Calculated properties

Compound & Symmetry & System & Theory & Remark & Result \\
\hline
BAs & F-43m, no. 216 & under a constant hydrostatic tension of 2 GPa, in tension along [111], other stresses relaxed, stress and strain counted from the hydrostatic state & DFT-PBEsol & - & tensile Cauchy stress σ at a strain of 15% 27.0 GPa; tensile Cauchy stress σ at a strain of 16.2% 26.7 GPa; tensile Cauchy stress σ at a strain of 17.5% 25.5 GPa \\
Mo & Im-3m, no. 229 & ordered Ga-for-Mo substitution (1 per 16 Mo sites), neutral Mo15Ga cell of symmetry Pm-3m, in tension along [100], other stresses relaxed & RPBE & - & tensile Cauchy stress σ at a strain of 15% 21.6 GPa \\
AlNi & Pm-3m, no. 221 & in uniaxial strain normal to (110), lateral lattice held & DFT-PBEsol & past the first instability in r2SCAN & tensile Cauchy stress σ at a strain of 12% 24.2 GPa; tensile Cauchy stress σ at a strain of 15% 26.7 GPa; tensile Cauchy stress σ at a strain of 18% 28.2 GPa; tensile Cauchy stress σ at a strain of 21% 28.9 GPa; tensile Cauchy stress σ at a strain of 24% 28.5 GPa; tensile Cauchy stress σ at a strain of 27% 27.4 GPa \\
GaAs & F-43m & ordered alloy with Bi on 1 of 8 As sites, neutral Ga8As7Bi cell of symmetry F-43m, in tension along [111], other stresses relaxed & DFT-PBEsol & - & tensile Cauchy stress σ at a strain of 15% 11.2 GPa; tensile Cauchy stress σ at a strain of 16.2% 11.1 GPa; tensile Cauchy stress σ at a strain of 17.5% 10.8 GPa \\
Ge & P63/mmc, no. 194 & hexagonal-diamond structure, in tension along [0001], other stresses relaxed & DFT-r2SCAN & - & tensile Cauchy stress σ at a strain of 15% 14.5 GPa; tensile Cauchy stress σ at a strain of 17.5% 14.6 GPa; tensile Cauchy stress σ at a strain of 20% 14.4 GPa; tensile Cauchy stress σ at a strain of 22.5% 13.3 GPa \\
Al3Zr & I4/mmm, no. 139 & D023 structure, in tension along [100], other stresses relaxed & DFT-r2SCAN & past the first instability in r2SCAN & tensile Cauchy stress σ at a strain of 12.5% 19.0 GPa; tensile Cauchy stress σ at a strain of 15% 20.6 GPa; tensile Cauchy stress σ at a strain of 17.5% 21.6 GPa; tensile Cauchy stress σ at a strain of 20% 22.2 GPa; tensile Cauchy stress σ at a strain of 21.2% 22.2 GPa \\
Mo5Si3 & I4/mcm & W5Si3-type structure, in tension along [001], other stresses relaxed & DFT-r2SCAN & past the first instability in r2SCAN & tensile Cauchy stress σ at a strain of 25% 28.3 GPa; tensile Cauchy stress σ at a strain of 27.5% 28.7 GPa; tensile Cauchy stress σ at a strain of 30% 28.9 GPa; tensile Cauchy stress σ at a strain of 32.5% 29.3 GPa; tensile Cauchy stress σ at a strain of 35% 29.5 GPa; tensile Cauchy stress σ at a strain of 37.5% 29.6 GPa \\
Si3N4 & P31c, no. 159 & α-Si3N4-type structure, in tension along [0001], other stresses relaxed & DFT-PBEsol & - & tensile Cauchy stress σ at a strain of 15% 44.3 GPa; tensile Cauchy stress σ at a strain of 17.5% 48.8 GPa; tensile Cauchy stress σ at a strain of 20% 52.4 GPa; tensile Cauchy stress σ at a strain of 22.5% 55.2 GPa; tensile Cauchy stress σ at a strain of 25% 56.9 GPa; tensile Cauchy stress σ at a strain of 27.5% 57.0 GPa \\